Simulation summary

coincidence interface of Al3Sc(111) with N-terminated wurtzite AlN(000-1), 4:13 coincidence cell, rotation angle 13.9°, AlN strained by 3.2% and 3.2% by r2SCAN (remark: this method missed its lab check; an idealized interface; a lower structure may exist) -> work of separation with each face keeping its interfacial atoms 3.52 J/m2
fcc Rh(111)/B/fcc Rh(111) junction with 3.6 B atoms per nm², aligned leads with parallel close-packed rows, layers given bottom to top by PBEsol (remark: the same calculation in r2SCAN missed its lab check; an idealized interface) -> W_sep at the weakest cut 4.74 J/m2
Σ11 (113)[1-10] symmetric tilt grain boundary in rock-salt MgO by PBEsol (remark: not checked against measurements) -> W_sep 1.60 J/m2
(501)[010] symmetric tilt grain boundary in θ-CuAl2 by RPBE (remark: not checked against measurements) -> W_sep 1.96 J/m2
the fcc Ir(111) / 6.9 F atoms per nm² / fcc Ir(111) junction, listed from the bottom up, close-packed rows parallel, the two leads aligned by PBEsol (remark: the same calculation in r2SCAN missed its lab check; an idealized interface; a lower structure may exist) -> W_sep at the weakest cut 2.58 J/m2
the (-121) twin boundary in monoclinic HfO2 by PBEsol (remark: not checked against measurements) -> W_sep 1.76 J/m2
Σ7 (321)[-111] symmetric tilt grain boundary in fcc Ag by RPBE (remark: not checked against measurements) -> W_sep 0.93 J/m2
Σ97 (5 5 12)[1-10] symmetric tilt grain boundary in bcc W by r2SCAN (remark: not checked against measurements) -> W_sep 5.65 J/m2
MnP-type NiSi(010)/7 O atoms per nm²/MnP-type NiSi(010) junction, listed in order from bottom to top, close-packed rows aligned in plane by RPBE (remark: the same calculation in r2SCAN missed its lab check; an idealized interface) -> W_sep at the weakest cut 1.32 J/m2
fcc Al(111)/O/fcc Al(111) junction with 8 O atoms per nm², aligned leads with parallel close-packed rows, layers given bottom to top by RPBE (remark: the same calculation in r2SCAN missed its lab check; an idealized interface) -> W_sep at the weakest cut 0.53 J/m2
bcc Mo(110) / 7.2 N atoms per nm² / hcp Ru(0001) junction, bottom-up sequence, lattice matching 14:15 (surface cells), largest strain 1.4%, in-plane rotation of close-packed rows 11° per successive crystal by RPBE (remark: the same calculation in r2SCAN missed its lab check; an idealized interface; the parted faces rebuild) -> W_sep at the weakest cut 3.08 J/m2
hcp Ru(0001) / 2.4 O atoms per nm² / CsCl-type NiAl(110) junction, bottom-up layer order, 13:7 surface-cell ratio, up to 1.1% applied strain, close-packed rows parallel by RPBE (remark: the same calculation in r2SCAN missed its lab check; an idealized interface; the parted faces rebuild; a lower structure may exist) -> W_sep at the weakest cut 2.35 J/m2
Σ = 3 (331)/(5 5 11) asymmetrical tilt boundary about [1-10] in silicon with the diamond cubic structure by HSE06 (remark: not checked against measurements; may not be converged) -> W_sep 2.96 J/m2
the (321) twin boundary in β-Sn by RPBE (remark: not checked against measurements; the work of separation may be too high; the cut leaves faces that lie above the crystal's plain ones; the boundary is a wide layer) -> W_sep 0.56 J/m2
the Σ13 (510)[001] symmetric tilt grain boundary in bcc Ta by r2SCAN (remark: not checked against measurements) -> W_sep 4.15 J/m2
Σ41 (443)[1-10] symmetric tilt grain boundary in CsCl-type NiAl by PBEsol (remark: not checked against measurements) -> W_sep 3.51 J/m2
Σ99 (771)[1-10] symmetric tilt grain boundary in diamond-cubic C by r2SCAN (remark: not checked against measurements; a lower structure may exist; the work of separation may be too high; may not be converged) -> W_sep 7.40 J/m2
Σ17 (410)[001] symmetric tilt grain boundary in L12 Al3Sc by r2SCAN (remark: not checked against measurements) -> W_sep 2.25 J/m2
the Σ35 (513)[11-2] symmetric tilt grain boundary in diamond-cubic Ge by HSE06 (remark: not checked against measurements) -> W_sep 2.11 J/m2
the (10-15)[1-210] symmetric tilt grain boundary in hcp Zr by PBEsol (remark: not checked against measurements; the work of separation may be too high; may not be converged; may depend on the cell's size) -> W_sep 3.12 J/m2
Σ57 (871)[-111] symmetric tilt grain boundary in fcc Cu by PBEsol (remark: not checked against measurements; a lower structure may exist; the work of separation may be too high; may not be converged; may depend on the cell's size) -> W_sep 3.28 J/m2
the Σ17 (334)[1-10] symmetric tilt grain boundary in CsCl-type IrAl by PBEsol (remark: not checked against measurements) -> W_sep 3.67 J/m2
the Σ9 (111)/(-1-15)[1-10] asymmetric tilt grain boundary in rock-salt ZrN by RPBE (remark: not checked against measurements) -> W_sep 2.11 J/m2
the Σ37 (610)[001] symmetric tilt grain boundary in CsCl-type RuAl by r2SCAN (remark: not checked against measurements) -> W_sep 3.99 J/m2
the (211) twin boundary in rutile TiO2 by r2SCAN (remark: not checked against measurements; may depend on the cell's size) -> W_sep 1.71 J/m2
hcp Ru(0001) / 14.3 O atoms per nm² / CsCl-type RuAl(110) junction, bottom-up layer order, 15:8 surface-cell ratio, up to 2% applied strain, close-packed rows parallel by PBEsol (remark: the same calculation in r2SCAN missed its lab check; an idealized interface; a lower structure may exist) -> W_sep at the weakest cut 3.11 J/m2
Σ59 (553)[1-10] symmetric tilt grain boundary in fluorite NiSi2 by r2SCAN (remark: not checked against measurements) -> W_sep 1.50 J/m2
the D023 Al3Zr(114) / 2.6 O atoms per nm² / D023 Al3Zr(114) junction, listed from the bottom up, close-packed rows parallel, the two leads aligned by r2SCAN (remark: this method missed its lab check; an idealized interface) -> W_sep at the weakest cut 2.39 J/m2
C11b MoSi2 (433) twin boundary by RPBE (remark: not checked against measurements) -> W_sep 2.66 J/m2
the (21-31) twin boundary in WC-type MoP by r2SCAN (remark: not checked against measurements) -> W_sep 3.20 J/m2
(11-24)-twin boundary in WC-prototype TaN by PBEsol (remark: not checked against measurements) -> W_sep 4.18 J/m2
3.5 B/nm² at the interface of two hcp Ru(0001) crystals, listed in order from bottom to top, close-packed rows aligned in plane by RPBE (remark: the same calculation in r2SCAN missed its lab check; an idealized interface) -> W_sep at the weakest cut 4.49 J/m2